First-principles data

Compound, Space group, Method, Modulus of rigidity (G) [GPa], Young's modulus of elasticity [GPa], Poisson's ratio (μ), Mass per unit volume [g/cm³], Bulk modulus B [GPa], Universal anisotropy index A^U
LaMn3Ge2, #194, r²SCAN, 33.8, 87.9, 0.30, 6.46, 73.6, 0.60